When a supported Cu_5 cluster on (2×1) Si(100) with a non-alternating NH2/H termination (one of each per dimer, NH2 on one side of the row only) (energetically best mounded or standing shape) is calculated with r2SCAN+rVV10 (remark: may include a change of the surface itself; an atom lies within the surface), the minimum intra-cluster Cu-Cu bond length is 2.29 Å, the d_min(H_surf) is 1.63 Å, the net Bader charge of the cluster is -0.01 e, the sum of the Hirshfeld spin moments of the cluster atoms is 0.0 μB and the E_adh, frozen free-cluster reference (positive = bound) is 6.08 eV.
When *CHCH2CHC → *CCH2CHC + *H over Ir(211) is calculated with rev-vdW-DF2, the length of the breaking C-H bond in the transition state is 1.45 Å, the magnitude of the TS imaginary frequency with the slab atoms held fixed is 684 1/cm, the net Bader charge of the adsorbate at the transition state is -0.58 e and the zero-point energy correction to the forward activation energy is -0.12 eV.